Computed values

LDA predicts that CsRbAgSbCl6 [#216] (remark: doubtful: the cell and its end members may not have kept one structure) has an energy of mixing from Cs2AgSbCl6 and Rb2AgSbCl6 in the Fm-3m structure of 0.221 meV/atom.